DFT results

compound  symmetry  case  functional  result
AlZnSbS  R3m  -  PET-OMAD-S (machine-learned potential)  volume 24 Å³/atom
Cu3Ir4Sn2  P-3m1  -  r2SCAN  lowest optical phonon at the zone centre (negative if imaginary) 58.46 cm⁻¹
GaZn2Y  Amm2  -  PET-OMat-S (machine-learned potential)  bulk modulus 72 GPa
Al2NP  P-4m2  uniaxial strain ε = -1.6% along [100]  LDA  volume 14 Å³/atom